Simulation summary

non-crystalline InGaZnO₄, O atom (neighbours Ga at 1.87 Å (which has 4 O), Ga at 1.92 Å (5 O), In at 2.09 Å (5 O); 2.91 Å from the defect) at an O vacancy (charge 0; the missing O was bonded to 2 In and 1 Ga; nearest metals In at 1.4 Å, Ga at 1.7 Å, In at 2.2 Å, Ga at 3.7 Å and Ga at 3.7 Å) by r2SCAN ΔSCF (remark: not checked against measurements; a learned potential made the glass) -> O 1s binding energy relative to the average for oxygen in the defect-free film 0.07 eV